Na2Au3Si2 (sodium gold silicide) (C2/m, monoclinic) was studied in r²SCAN, where its CIE L* equals 75, its a* coordinate in CIELAB color space equals 0.00, its color parameter b* equals 0.00 and its C* equals 1.